Simulation summary

formula, case, theory, strain perpendicular to the (0001) plane [%]
CdCl2-type nickelous chloride, -3% biaxial strain in the (0001) plane, PBE+D3(BJ), 2.042